Relaxed structures from a DFT study of the reaction Ir(CH2CHCHCH2)(Cp)* → Ir(CH2CHCCH2)(Cp)* + H* on Ir(111) precovered with 5.6 NH per nm²

They can include metastable forms and reference structures, such as a clean host or a free molecule. Learned potentials proposed many of the starting structures, and made any amorphous part.

A slab (H9Ir150N9), relaxed in rev-vdW-DF2 with the first 100 atoms held:
168
Lattice="13.643 0 0 -6.8215 11.8152 0 0 0 32.5" pbc="T T F"
Ir 1.364 0.788 6
Ir 4.093 0.788 6
Ir 6.821 0.788 6
Ir 9.55 0.788 6
Ir 12.279 0.788 6
Ir 0 3.151 6
Ir 2.729 3.151 6
Ir 5.457 3.151 6
Ir 8.186 3.151 6
Ir 10.914 3.151 6
Ir -1.364 5.514 6
Ir 1.364 5.514 6
Ir 4.093 5.514 6
Ir 6.822 5.514 6
Ir 9.55 5.514 6
Ir -2.729 7.877 6
Ir 0 7.877 6
Ir 2.729 7.877 6
Ir 5.457 7.877 6
Ir 8.186 7.877 6
Ir -4.093 10.24 6
Ir -1.364 10.24 6
Ir 1.364 10.24 6
Ir 4.093 10.24 6
Ir 6.822 10.24 6
Ir 0 0 8.228
Ir 2.729 0 8.228
Ir 5.457 0 8.228
Ir 8.186 0 8.228
Ir 10.914 0 8.228
Ir -1.364 2.363 8.228
Ir 1.364 2.363 8.228
Ir 4.093 2.363 8.228
Ir 6.822 2.363 8.228
Ir 9.55 2.363 8.228
Ir -2.729 4.726 8.228
Ir 0 4.726 8.228
Ir 2.729 4.726 8.228
Ir 5.457 4.726 8.228
Ir 8.186 4.726 8.228
Ir -4.093 7.089 8.228
Ir -1.364 7.089 8.228
Ir 1.364 7.089 8.228
Ir 4.093 7.089 8.228
Ir 6.821 7.089 8.228
Ir -5.457 9.452 8.228
Ir -2.729 9.452 8.228
Ir 0 9.452 8.228
Ir 2.729 9.452 8.228
Ir 5.457 9.452 8.228
Ir 0 1.575 10.456
Ir 2.729 1.575 10.456
Ir 5.457 1.575 10.456
Ir 8.186 1.575 10.456
Ir 10.914 1.575 10.456
Ir -1.364 3.938 10.456
Ir 1.364 3.938 10.456
Ir 4.093 3.938 10.456
Ir 6.822 3.938 10.456
Ir 9.55 3.938 10.456
Ir -2.729 6.301 10.456
Ir 0 6.301 10.456
Ir 2.729 6.301 10.456
Ir 5.457 6.301 10.456
Ir 8.186 6.301 10.456
Ir -4.093 8.665 10.456
Ir -1.364 8.665 10.456
Ir 1.364 8.665 10.456
Ir 4.093 8.665 10.456
Ir 6.821 8.665 10.456
Ir -5.457 11.027 10.456
Ir -2.729 11.027 10.456
Ir 0 11.027 10.456
Ir 2.729 11.027 10.456
Ir 5.457 11.027 10.456
Ir 1.364 0.788 12.684
Ir 4.093 0.788 12.684
Ir 6.821 0.788 12.684
Ir 9.55 0.788 12.684
Ir 12.279 0.788 12.684
Ir 0 3.151 12.684
Ir 2.729 3.151 12.684
Ir 5.457 3.151 12.684
Ir 8.186 3.151 12.684
Ir 10.914 3.151 12.684
Ir -1.364 5.514 12.684
Ir 1.364 5.514 12.684
Ir 4.093 5.514 12.684
Ir 6.822 5.514 12.684
Ir 9.55 5.514 12.684
Ir -2.729 7.877 12.684
Ir 0 7.877 12.684
Ir 2.729 7.877 12.684
Ir 5.457 7.877 12.684
Ir 8.186 7.877 12.684
Ir -4.093 10.24 12.684
Ir -1.364 10.24 12.684
Ir 1.364 10.24 12.684
Ir 4.093 10.24 12.684
Ir 6.822 10.24 12.684
Ir 8.182 0 14.847
Ir 2.734 0.004 14.906
Ir 10.915 0.009 14.931
Ir 13.638 0.004 14.909
Ir -1.358 2.361 14.864
Ir 1.365 2.357 14.925
Ir 4.085 2.359 14.876
Ir 6.825 2.353 14.911
Ir 9.552 2.361 14.931
Ir -2.728 4.728 14.918
Ir -0.01 4.728 14.904
Ir 2.732 4.731 14.902
Ir 5.452 4.722 14.894
Ir 8.189 4.728 14.874
Ir -4.087 7.1 14.914
Ir -1.376 7.092 14.887
Ir 1.354 7.091 14.895
Ir 4.094 7.097 14.9
Ir 6.825 7.099 14.916
Ir -2.727 9.451 14.856
Ir 2.727 9.453 14.917
Ir 5.447 9.451 14.871
Ir 8.179 9.461 14.93
Ir -1.358 11.811 14.927
Ir -0.016 9.439 14.967
Ir 5.452 1.588 17.121
Ir 10.924 1.589 17.114
Ir -1.327 3.902 17.11
Ir 6.812 3.935 17.061
Ir 9.5 3.932 17.148
Ir 1.374 4.033 17.063
Ir 5.507 6.246 17.075
Ir -0.01 6.267 17.121
Ir 6.861 8.637 17.146
Ir 1.389 8.663 17.138
Ir -5.451 11.046 17.12
Ir -2.683 10.998 17.1
Ir 0.012 11.048 17.139
Ir 5.423 10.989 17.112
Ir 2.721 11.08 17.132
Ir 2.738 1.599 17.242
Ir 8.18 1.643 17.165
Ir 4.089 3.998 17.153
Ir -2.738 6.274 17.241
Ir 2.753 6.268 17.175
Ir 8.156 6.326 17.163
Ir -4.137 8.696 17.157
Ir 4.108 8.655 17.233
Ir -0.007 1.578 17.259
Ir -1.3 8.693 17.305
N 8.185 0.043 18.404
N 4.17 2.439 18.421
N 9.464 5.479 18.441
N 2.694 7.832 18.439
N -2.799 9.495 18.432
N 5.549 9.458 18.43
N 1.376 0.733 18.465
N 12.202 2.399 18.451
N -1.286 7.021 18.456
H 8.182 0.051 19.427
H 4.203 2.466 19.445
H 1.371 0.727 19.491
H 12.166 2.416 19.475
H 9.442 5.473 19.464
H -1.254 7.003 19.48
H 2.704 7.814 19.463
H -2.818 9.516 19.456
H 5.575 9.459 19.454
